Task: estimate the PBEsol on HSE06 geometries result for La on Hf's site next to Ta on Hf's site in HfZrO4 (Pc) (polar orthorhombic phase, Hf and Zr in alternate (001) planes, charge +1, spin 1/2, about C1 symmetry, nucleus: O with 1 O at 2.08 Å, 1 Hf at 2.10 Å, 1 Zr at 2.10 Å and 1 La at 2.32 Å, with the most spin) (remark: a lower, rearranged state exists).
Answer: ¹⁷O isotropic hyperfine coupling constant -37.9 MHz, anisotropic ¹⁷O hyperfine coupling constant b (A∥ = a + 2b) -69.3 MHz, e²qQ/h for ¹⁷O -6.71 MHz and atomic spin population (Voronoi partitioning) 0.434 electrons

Task: estimate the HSE06 result for Nb incorporated on the Zr sublattice complexed with Sr incorporated on the Zr sublattice in m-ZrO$_2$ (charge -2, spin 1/2, about C1 symmetry, nucleus: O with 1 Nb at 1.94 Å, 1 Zr at 1.99 Å and 1 Sr at 2.29 Å, 1.94 Å from the atom with the most spin).
Answer: ¹⁷O isotropic hyperfine coupling constant 2.50 MHz, anisotropic ¹⁷O hyperfine coupling constant b (A∥ = a + 2b) -1.92 MHz, e²qQ/h for ¹⁷O 2.39 MHz, asymmetry parameter η 0.36, atomic spin population (Voronoi partitioning) 0.008 electrons and PAW-sphere p spin population of the atom -0.007 electrons

Task: estimate the HSE06 result for interstitial Ag in alpha-Al2O3 (R-3c) (charge 0, spin 1/2, about C3 symmetry, nucleus: O with 4 Al at 1.78 to 2.10 Å, 1.78 Å from the atom with the most spin, mean of 3 alike) (remark: this charge is never the stable one).
Answer: ¹⁷O isotropic hyperfine coupling constant -33.5 MHz, anisotropic ¹⁷O hyperfine coupling constant b (A∥ = a + 2b) -3.19 MHz, e²qQ/h for ¹⁷O 2.87 MHz, asymmetry parameter η 0.41, atomic spin population (Voronoi partitioning) 0.021 electrons and PAW-sphere s spin population of the atom 0.003 electrons

Task: estimate the PBEsol on HSE06 geometries result for F incorporated on the O sublattice complexed with La incorporated on the Hf sublattice in polar orthorhombic HfO$_2$ (Pca2$_1$) (charge +1, spin 1/2, on the O site with 3 Hf at a mean 2.10 Å, about C1 symmetry, nucleus: O with 3 Hf at 2.03 to 2.14 Å, 4.54 Å from the atom with the most spin) (remark: a lower, rearranged state exists; the electron may be partly the host's own).
Answer: ¹⁷O isotropic hyperfine coupling constant -2.03 MHz, anisotropic ¹⁷O hyperfine coupling constant b (A∥ = a + 2b) -5.79 MHz, e²qQ/h for ¹⁷O 1.11 MHz and atomic spin population (Voronoi partitioning) 0.036 electrons